Simulation summary

Compound; Space group; Method; Wavelength (dip in reflectance) [nm]; Reflectance (dip in reflectance) [%]
Ti8Ni3Pd; P4/mmm; r²SCAN; 420; 46
BaCa3Pt; Pm-3m; r²SCAN; 520; 38
MgAuZn; Cmcm; r²SCAN; 670; 68
Ca2PtSn3; Fmmm; r²SCAN; 420; 42